Computed values

BEEF-vdW run on Hf3Rh [Fm-3m] finished: density of states within about 0.2 eV of the Fermi level = 1.353 states/eV per atom, mean Fermi velocity = 3.562 10⁵ m/s
GGA-PBEsol run on MgYIr2Ga2 [P-3m1], +2% biaxial strain parallel to (0001), zero out-of-plane strain finished: density of states within about 0.2 eV of the Fermi level = 0.342 states/eV per atom, energy relative to the unstrained cell = 13.96 meV/atom, mean in-plane stress, positive in tension = 6.319 GPa
GGA-PBEsol run on InGa2NSb2 [Cm] finished: density of states within about 0.2 eV of the Fermi level = 0.162 states/eV per atom, shear modulus (Hill average) = 28.54 GPa, Young's modulus (Hill average) = 74.56 GPa, Poisson's ratio (Hill average) = 0.306, longitudinal speed of sound in a polycrystal = 4.077 km/s, transverse speed of sound in a polycrystal = 2.154 km/s
rVV10 run on SnSbTe3 [P21/m] finished: density of states within about 0.2 eV of the Fermi level = 0.514 states/eV per atom, shear modulus (Hill average) = 9.52 GPa, Young's modulus (Hill average) = 26.13 GPa, Poisson's ratio (Hill average) = 0.372
r²SCAN run on Hg4SSe2Te [C2/m], lattice fixed to that of Sn4SSe2Te finished: density of states within about 0.2 eV of the Fermi level = 0.325 states/eV per atom
SCAN+rVV10 run on Ti2MoGa [P4/mmm] finished: density of states within about 0.2 eV of the Fermi level = 0.618 states/eV per atom, mean Fermi velocity = 3.774 10⁵ m/s
r²SCAN+SOC run on HfZr2Cu [P4/mmm], under biaxial strain of +0.8% in the (001) plane finished: density of states within about 0.2 eV of the Fermi level = 0.793 states/eV per atom, mean Fermi velocity = 2.769 10⁵ m/s, energy relative to the unstrained cell = 1.292 meV/atom, mean in-plane stress, positive in tension = 1.043 GPa
r²SCAN run on Sr2PdGe [Amm2] finished: density of states within about 0.2 eV of the Fermi level = 0.508 states/eV per atom, mean Fermi velocity = 3.821 10⁵ m/s, Drude plasma energy (mean over directions) = 2.833 eV, resistivity times mean free path, ρλ (mean over directions) = 29.19 10⁻¹⁶ Ω m²
GGA-PBEsol run on Ba2CuAgN [P4/mmm] finished: density of states within about 0.2 eV of the Fermi level = 0.563 states/eV per atom, shear modulus (Hill average) = 25.75 GPa, Young's modulus (Hill average) = 66.61 GPa, elastic constant C11 = 95.08 GPa, elastic constant C12 = 25.92 GPa, elastic constant C13 = 24.88 GPa
WC run on W2GaC [R3m] finished: density of states within about 0.2 eV of the Fermi level = 0.625 states/eV per atom, mean Fermi velocity = 4.361 10⁵ m/s
GGA-PBEsol run on BaMgZn [P4/nmm] (remark: doubtful: the average over energy may be far from the value at the Fermi level itself, and can even change the other way) finished: density of states within about 0.2 eV of the Fermi level = 0.801 states/eV per atom
rVV10 run on ErHBr2 [P63/mmc] finished: density of states within about 0.2 eV of the Fermi level = 1.446 states/eV per atom, spin polarisation near the Fermi level = -91.86 %, largest spin moment on one atom = 2.779 μB
N12 run on LaHgS2 [Pmma] finished: density of states within about 0.2 eV of the Fermi level = 0.647 states/eV per atom
optB88-vdW run on ordered GaP0.75As0.25 [R-3m] finished: density of states within about 0.2 eV of the Fermi level = 0.474 states/eV per atom
LDA+SOC run on PdIn [Pm-3m], +2.25% uniaxial strain along [111] finished: density of states within about 0.2 eV of the Fermi level = 0.347 states/eV per atom, mean Fermi velocity = 10.03 10⁵ m/s, energy relative to the unstrained cell = 3.712 meV/atom, uniaxial stress, positive in tension = 3.185 GPa
GGA-PBEsol run on Pd3Se2 [R32] finished: density of states within about 0.2 eV of the Fermi level = 0.358 states/eV per atom, shear modulus (Hill average) = 34.72 GPa, Young's modulus (Hill average) = 94.11 GPa, elastic constant C11 = 166.2 GPa, elastic constant C12 = 109.1 GPa, elastic constant C13 = 66.92 GPa